Calculated properties

(010)-oriented Ti1 W3 surface [Immm, No. 71], 6.6 Å film / HSEsol / calculated band gap: 0.0 eV
L12 Ni3Ge, Mo_Ge defect, 25% Mo / r2SCAN / density of states within about 0.4 eV of the Fermi level: 0.677 states/eV per atom